DFT results

Selenium-site tellurium in Ag2Bi2O2SSe (P4mm, #99) (substitution level 1/4) was studied in r2SCAN+D3(BJ), where its a-axis length equals 3.961 Å, its c-axis lattice parameter equals 9.373 Å, its ⟨d⟩ from the doped site to its 4 NNs equals 2.844 Å and its change in cell volume per atom equals 1.525 %.
Within HSE06 hybrid DFT, silver-site manganese (site 1 of 2) in BeAg2SiSe4 (I-4, #82) (dopant: Mn, 10%) (remark: doubtful: the moment doesn't fit the electron count, so bands are partly filled on this k-mesh) is found to have a theoretical largest gap near EF of 2.366 eV, a theoretical energy of the lowest unoccupied state relative to the highest occupied state of 0.000 eV, a net spin magnetic moment per cell of 4.25 Bohr magnetons and a maximum site-projected spin moment of 4.232 Bohr magnetons.
The (101) surface plane of ordered Sr0.5Ca2.5Zn2 (P4/mmm, #123) (10.8 Å thick) was studied in BEEF-vdW (remark: doubtful: it includes the strain energy of another functional's geometry), where its surface energy per unit area equals 0.71 J/m².
Within HSE06 hybrid DFT, the (110) surface plane of Mg2PdAu8 (C2/m, #12) (7.8 Å thick) is found to have a density of states within about 0.2 eV of the Fermi energy of 0.248 states/eV per atom.
Within DFT (PBEsol), the neutral oxygen interstitial in HfZrAg (P4/nmm, #129) (24-atom supercell, referenced to the pure elements) is found to have a formation energy of -5.70 eV.
Within r2SCAN meta-GGA, ordered BaScAuTe2.5Se0.5 (Pm, #6) is found to have a mixing energy relative to BaScAuTe3 and BaScAuSe3 in the P21/m structure of 5.368 meV atom⁻¹.
Within HSE06 hybrid DFT, a 2D sheet of ZrI2 (zirconium(II) iodide) is found to have a conduction band minimum below the vacuum level of 3.62 eV.
Within PBEsol+SOC, the (001) surface plane of rock-salt neptunium monosulfide (10.8 Å thick) is found to have a density of states within about 0.2 eV of the Fermi energy of 3.172 states/eV per atom, a maximum site-projected spin moment of 3.332 Bohr magnetons and a maximum absolute site-resolved orbital moment m_orb of 2.862 Bohr magnetons.
ordered Sc0.75In0.25N (Pmmn, #59) was studied in r2SCAN meta-GGA, where its E_f equals -1.61 eV atom⁻¹.
SrMgPtGa2 (Imm2, #44) was studied in r2SCAN meta-GGA, where its a-axis length equals 4.372 Å, its lattice parameter b equals 4.400 Å, its c-axis lattice parameter equals 11.10 Å, its mass per unit volume equals 6.941 g/cc, its mean nearest-neighbour distance equals 2.705 Å and its smallest interatomic separation equals 2.488 Å.
CrFePd5Pt (Amm2, #38) was studied in PBEsol+DMFT, where its theoretical bandgap energy equals 0.00 eV.
A neutral H interstitial in Ba2AuP (R-3m) (28-atom cell) was studied in r2SCAN+D3(BJ)-ATM (remark: doubtful), where its net spin magnetic moment per cell equals 0.247 Bohr magnetons and its maximum site-projected spin moment equals 0.009 Bohr magnetons.
Within MACE-MPA-0 (machine-learned potential), molybdenum-site hafnium (site 4 of 5) in TiMo11 (C2/m, #12) (substitution level 1/33) is found to have a ΔE_sub of 0.06 eV.
Sc substituting for Hf in La2Hf3O9 (I23) (1 in 6) was studied in vdW-DF-cx (remark: doubtful: it includes the strain energy of another functional's geometry), where its ΔE_sub equals 2.41 eV.
CrSb3Se4S4 (C2/m) was studied in rev-vdW-DF2, where its magnetic moment equals 0.14 μ_B/atom.
Within HSE06 hybrid DFT, the (10-10) surface plane of Mg3Y3PtSi2 (P-62m, #189) (12.4 Å thick) is found to have a density of states within about 0.2 eV of the Fermi energy of 0.236 states/eV per atom.
Vanadium-site titanium (6-fold site) in NbV2 (P63/mmc, #194) (substitution level 1/24) was studied in HSE06 hybrid DFT, where its ΔE_sub equals 0.80 eV.
Molybdenum-site gold in MoB (molybdenum monoboride) (C2/c, #15) (substitution level 1/14) was studied in HSE06 hybrid DFT, where its density of states within about 0.4 eV of the Fermi energy equals 0.325 states/eV per atom.
A neutral Ca vacancy (next to 2 Ag, 6 Ca and 6 Pd) in Ca6Pd5Ag (Cmmm) (36-atom cell) was studied in r2SCAN meta-GGA, where its density of states within about 0.4 eV of the Fermi energy equals 0.351 states/eV per atom.
Within HSE06@PBE, ordered W0.5Mo0.5S1.5Te0.5 (Cm, #8) is found to have a theoretical bandgap energy of 1.13 eV.
V2AgO6 (P-1, #2) was studied in HSE06 hybrid DFT (remark: doubtful), where its theoretical largest gap near EF equals 1.852 eV.
Within r2SCAN+rVV10, a neutral oxygen vacancy defect (1-fold site) in Cu2MoO5 (C2/m, #12) (simulation box of 32 atoms) is found to have a theoretical energy of the lowest unoccupied state relative to the highest occupied state of 0.000 eV.
Within HSE06 hybrid DFT, a neutral Ge vacancy in CuCrGeS4 (C2/m) (28-atom cell, from the pure elements) (remark: doubtful: it includes the strain energy of another functional's geometry) is found to have a formation energy of 4.99 eV.
A neutral palladium vacancy defect (site 1 of 3) in La2Pd4Al3Si (P-4m2, #115) (simulation box of 30 atoms) was studied in r2SCAN+SOC, where its density of states within about 0.4 eV of the Fermi energy equals 0.547 states/eV per atom.
Within HSE06 hybrid DFT, titanium-site tungsten (13-fold site) in Ti6FeIn2 (P-62m, #189) (substitution level 1/18) is found to have a ΔE_sub of 0.94 eV.
In substituting for Sr in double perovskite Sr2AlTaO6 (Fm-3m) (25% In) was studied in r2SCAN+rVV10 (remark: doubtful), where its net spin magnetic moment per cell equals 0.375 Bohr magnetons and its maximum site-projected spin moment equals 0.125 Bohr magnetons.
Within r2SCAN meta-GGA, aluminum-site indium (site 1 of 3) in Al3B3P4As2 (Cm, #8) (substitution level 1/6) is found to have a theoretical largest gap near EF of 0.531 eV and a theoretical energy of the lowest unoccupied state relative to the highest occupied state of 0.531 eV.
Within DFT (PBEsol), a thin film exposing the (100) face of Ba2MgAsSb (ca. 10 Å thick, in the ordered crystal's own setting, outermost Ba sites occupied by Sr) is found to have a mean nearest-neighbour distance of 2.908 Å, a thickness excluding van der Waals radii of 7.758 Å and a first-neighbor distance from a substitutional site to the film's host atoms of 3.009 Å.
Within r2SCAN meta-GGA, ordered NbRhAs0.75P0.25 (Pm, #6) is found to have a density of states within about 0.4 eV of the Fermi energy of 0.595 states/eV per atom, an arithmetic mean of the Voigt and Reuss shear moduli of 76.64 GPa, a VRH Young's modulus of 205.9 GPa, a mixing energy relative to NbRhP and NbRhAs in the Pnma structure of -0.608 meV atom⁻¹, a Poisson's ratio (Voigt–Reuss–Hill average) of 0.343 and a longitudinal wave speed cL in a polycrystal of 5.810 km/s.
Silver-site yttrium in delafossite silver aluminium oxide (R-3m, #166) (substitution level 1/7) was studied in r2SCAN meta-GGA, where its a-axis length equals 2.892 Å, its c-axis lattice parameter equals 18.80 Å, its ⟨d⟩ from the doped site to its 2 NNs equals 2.170 Å and its change in cell volume per atom equals 3.139 %.
Within HSE12s, a thin film exposing the (001) face of HfNb2Ge (ca. 8 Å thick, in the ordered crystal's own setting, outermost Nb sites occupied by Zr) is found to have a theoretical bandgap energy of 0.00 eV.
Within DFT (PBEsol), a neutral nitrogen vacancy defect (site 1 of 4) in Ti4NbCN4 (R3m, #160) (40-atom supercell, referenced to the pure elements) (remark: doubtful) is found to have a formation energy of 2.89 eV.